First-principles data

| Compound | Space group | Case | Method | Remark | Energy of substitution [eV] |
|---|---|---|---|---|---|
| cubic Laves phase TiCo2 | - | substitutional copper on the titanium site, 1-in-8 replacement | BEEF-vdW | - | 1.19 |
| Sc4GeAsTe2 | P2/m, #10 | substitutional antimony on the arsenic site, 1-in-4 replacement | PET-MAD-S 1.6 (machine-learned potential) | - | 1.07 |
| NaCl-type gallium telluride | - | substitutional aluminum on the gallium site, 1-in-27 replacement | hybrid DFT (HSE06) | doubtful | -0.47 |
| α-lanthanum metaborate | - | substitutional indium on the boron site (3-fold site), 1-in-12 replacement | TM | doubtful: it includes the strain energy of another functional's geometry | 4.07 |
| HfSe3 (hafnium triselenide) | P2_1/m, #11 | substitutional lutetium on the hafnium site, 1-in-8 replacement | optB88-vdW | doubtful: it includes the strain energy of another functional's geometry | 0.13 |
| Y3AlN | Pm-3m, #221 | substitutional tin on the aluminum site, 1-in-8 replacement | OFR2 | doubtful: it includes the strain energy of another functional's geometry | -0.89 |
| ordered CdS0.6Se0.4 | C2, #5 | substitutional silver on the cadmium site (site 1 of 3), 1-in-15 replacement | DFT (PBEsol) | - | 1.89 |
| Sn2Si6C7Ge | Cm, #8 | substitutional arsenic on the carbon site (site 2 of 7), 1-in-14 replacement | PET-MAD-S 1.6 (machine-learned potential) | - | 2.62 |
| WAlO4 | C2/m | Ge substituting for Al, 1 in 6 | hybrid DFT (HSE06) | - | 4.37 |
| Au (gold) | Im-3m, #229 | substitutional antimony dopant, 1-in-32 replacement | BLYP | doubtful: it includes the strain energy of another functional's geometry | 0.82 |
| CsRbMgSn | Amm2 | Sb substituting for Sn (site 1 of 2), 1 in 8 | r2SCAN+D3(BJ)-ATM | doubtful | -0.82 |
| A15 Mo3Al | Pm-3n | Si substituting for Al, 1 in 8 | DFT (r2SCAN) | - | -0.31 |